- thermal ALD of Ni2Si on Ni-terminated δ-Ni2Si(100) (axes b < a < c) from NiCp2, then SiH2I2, doses: 10 Pa for 2 s then 100 Pa for 10 s, with 5 s purges: a mean-field microkinetic model on r2SCAN+rVV10//rev-vdW-DF2 (worse than guessing on published processes) (remark: this model missed its lab check; the model has no sink for the precursor's carbon, so any that stays limits growth; some by-products' volatility is assumed; saturation is unsure, as dense layers rebuild the surface; no growth of Ni2Si, with solid C favoured; that may be false, as this functional puts deposition too far uphill; not yet steady) net GPC (Ni, 400 °C) 0.00 atoms/nm², net GPC (Si, 400 °C) 0.0078 atoms/nm²
- thermal ALD of NiSi on Ni/Si-terminated NiSi(111) from Ni(PF3)4, then SiH3Cl, doses: 10 Pa for 2 s then 100 Pa for 10 s, with 5 s purges: a mean-field microkinetic model on optB88-vdW//rev-vdW-DF2 (worse than guessing on published processes) (remark: this model missed its lab check; no growth of NiSi; that may be false, as this functional puts deposition too far uphill; not yet steady) net GPC (Ni, 100 °C) 0.00 atoms/nm², net GPC (Si, 100 °C) 0.0081 atoms/nm², net GPC (Ni, 200 °C) 0.00 atoms/nm², net GPC (Si, 200 °C) 0.00 atoms/nm²
- thermal ALD of NiSi2 on Si-terminated NiSi2(111) from NiCp(NO), then SiH4, then H2, doses: 10 Pa for 2 s then 100 Pa for 10 s then 100 Pa for 10 s, with 5 s purges: a mean-field microkinetic model on r2SCAN+rVV10//rev-vdW-DF2 (worse than guessing on published processes) (remark: this model missed its lab check; growth from the precursor alone may be false; the model has no sink for the precursor's carbon, so any that stays limits growth; saturation is unsure, as dense layers rebuild the surface; no growth of NiSi2, with solid Si3N4 favoured; that may be false, as this functional puts deposition too far uphill) net GPC (Ni, 100 °C) 0.00 atoms/nm², net GPC (Si, 100 °C) 0.00 atoms/nm²